DFT results

We ran HSE06 on the (101) surface of tetragonal Nb2Co intermetallic (space group I4/mcm) (3.8 Å thick film) and found that its DOS within ~0.2 eV of EF is 0.830 states/eV per atom.
We ran vdW-DF3-opt2 on the (010) surface of Y3Cu4Zn2 (space group C2/m) (6.4 Å film) and found that its DOS within ~0.2 eV of EF is 0.718 states/eV per atom.
We ran BLYP on the (110) surface of La2Ni (space group C2/m) (3.5 Å film) and found that its DOS within ~0.2 eV of EF is 1.286 states/eV per atom.
When tetragonal UPS (space group P4/nmm) is calculated with HSE06, the DOS within ~0.2 eV of EF is 0.294 states/eV per atom, the spin polarization P close to the Fermi level is 22.51 % and the largest single-site spin moment (m_max) is 1.880 μB. Measurements on it find an ordered moment of 1.6 μB (ZrSiS type, for U).
When tetragonal NbWMo intermetallic (space group I4mm) is calculated with PBEsol, the DOS within ~0.2 eV of EF is 0.422 states/eV per atom and the Fermi velocity averaged over the Fermi surface is 8.003 10⁵ m/s.
We ran r2SCAN+rVV10 on Heusler HfNi2Ga and found that its DOS within ~0.2 eV of EF is 0.661 states/eV per atom and its Fermi velocity averaged over the Fermi surface is 3.728 10⁵ m/s.
When the (100) surface of monoclinic PtNi2 intermetallic (space group C2/m) (11.6 Å thick film) is calculated with PBEsol, the DOS within ~0.2 eV of EF is 1.642 states/eV per atom, the spin polarization P close to the Fermi level is -64.29 % and the largest single-site spin moment (m_max) is 0.852 μB.
When the (001) surface of tetragonal U2RuC2 (uranium ruthenium carbide) (space group I4/mmm) (12.3 Å thick film) is calculated with r2SCAN, the DOS within ~0.2 eV of EF is 0.757 states/eV per atom and the largest single-site spin moment (m_max) is 1.120 μB.